Nb₃Si₂ in P4/mbm, #127, Ir substitutional on Nb (6-fold site), 16.7% Ir; DFT (PBEsol) (remark: doubtful: the average over energy may be far from the value at the Fermi level itself, and can even change the other way); electronic DOS in a window of about ±0.4 eV centered on the Fermi energy 0.633 states/eV per atom
Pt₂Ag in P3, #143, neutral Ag vacancy defect (next to 3 Ag and 9 Pt), 36-atom cell; r2SCAN+SOC; electronic DOS in a window of about ±0.4 eV centered on the Fermi energy 0.799 states/eV per atom
δ-FeAl₃Si₂ in Pbcn, #60, Sb substitutional on Si, 1 in 8; DFT (PBEsol); electronic DOS in a window of about ±0.4 eV centered on the Fermi energy 0.252 states/eV per atom
L12 Au₃Cu, Hg substitutional on Au, 4.17% Hg; r2SCAN+SOC; electronic DOS in a window of about ±0.4 eV centered on the Fermi energy 0.300 states/eV per atom
Ca₂Pd₃GaGe₄ in P4̄m2, #115; DFT (r2SCAN); electronic DOS in a window of about ±0.4 eV centered on the Fermi energy 0.365 states/eV per atom
K₂HfNbO₆ in Fm3̄m, #225, Cs substitutional on K, 1 in 8; hybrid DFT (HSE06); electronic DOS in a window of about ±0.4 eV centered on the Fermi energy 0.424 states/eV per atom
Sr2Ir3PtGa4 in P-4m2, neutral Pt interstitial, 30-atom cell; DFT (LDA); electronic DOS in a window of about ±0.4 eV centered on the Fermi energy 0.380 states/eV per atom
Hf₂TaS₃Se₃ in P3m1, #156, neutral Se vacancy defect (site 3 of 3), 36-atom cell; v2-sregTM; electronic DOS in a window of about ±0.4 eV centered on the Fermi energy 0.387 states/eV per atom
TaB₂ in P3̄m1, #164, Ni substitutional on Ta, 1 in 18; MS0; electronic DOS in a window of about ±0.4 eV centered on the Fermi energy 0.267 states/eV per atom
NiTeS₂ in R3̄m, #166, neutral S vacancy defect, 28-atom cell; hybrid DFT (HSE06); electronic DOS in a window of about ±0.4 eV centered on the Fermi energy 0.359 states/eV per atom
A15 V₃Co; optB88-vdW (remark: doubtful: the average over energy may be far from the value at the Fermi level itself, and can even change the other way); electronic DOS in a window of about ±0.4 eV centered on the Fermi energy 1.095 states/eV per atom
Nb₃Te₅Se in Cm, #8; r2SCAN+D3(BJ); electronic DOS in a window of about ±0.4 eV centered on the Fermi energy 0.743 states/eV per atom; energy of mixing ΔE_mix (reference states: NbSe₂ and NbTe₂, both in space group R3m) 6.905 meV/atom
HfMoN₂ in P312, #149, Nb substitutional on Mo (site 1 of 3), 1 in 9; DFT (PBEsol); electronic DOS in a window of about ±0.4 eV centered on the Fermi energy 0.307 states/eV per atom
ScTiNi2 in P4/mmm, Pt substituting for Ni, 12.5% Pt; hybrid DFT (HSE06); electronic DOS in a window of about ±0.4 eV centered on the Fermi energy 0.557 states/eV per atom
Ni₁₂P₅ in P1̄, #2, neutral interstitial P, 34-atom cell; mBEEF; electronic DOS in a window of about ±0.4 eV centered on the Fermi energy 0.517 states/eV per atom
Ti₃Mo₃Ge₂Si in P31m, #157, neutral Mo vacancy defect, 27-atom cell; DFT (LDA); electronic DOS in a window of about ±0.4 eV centered on the Fermi energy 0.756 states/eV per atom
Y₂Al₃Si₂ in C2/m, #12, Zr substitutional on Y, 1 in 8; DFT (r2SCAN); electronic DOS in a window of about ±0.4 eV centered on the Fermi energy 0.261 states/eV per atom
NbCo₄Ni in F4̄3m, #216; hybrid DFT (HSE06); electronic DOS in a window of about ±0.4 eV centered on the Fermi energy 0.519 states/eV per atom; spin polarization ratio near the Fermi energy -47.59 %; highest spin moment of any atom 2.106 μ_B
LaCoPdSb₂ in Cmme, #67; HSE03; electronic DOS in a window of about ±0.4 eV centered on the Fermi energy 0.350 states/eV per atom
Y2PTe in R-3m, neutral P vacancy, 28-atom cell; r2SCAN+SOC; electronic DOS in a window of about ±0.4 eV centered on the Fermi energy 0.380 states/eV per atom
BaOsFeO₆ in P312, #149; MGGAC; electronic DOS in a window of about ±0.4 eV centered on the Fermi energy 0.285 states/eV per atom; spin polarization ratio near the Fermi energy -77.82 %; highest spin moment of any atom 1.449 μ_B
TaWSe₄ in Pmma, #51, neutral Se vacancy defect (next to 2 Ta and 1 W), 24-atom cell; r2SCAN+rVV10 (remark: doubtful: the average over energy may be far from the value at the Fermi level itself, and can even change the other way); electronic DOS in a window of about ±0.4 eV centered on the Fermi energy 0.294 states/eV per atom
Sc₄Se₃S in Cmmm, #65, neutral Se vacancy defect (site 2 of 2), 32-atom cell; r2SCAN+SOC; electronic DOS in a window of about ±0.4 eV centered on the Fermi energy 0.562 states/eV per atom
HfMoCN in P31m, #157, Bi substitutional on Mo (3-fold site), 1 in 9; DFT (PBEsol); electronic DOS in a window of about ±0.4 eV centered on the Fermi energy 0.326 states/eV per atom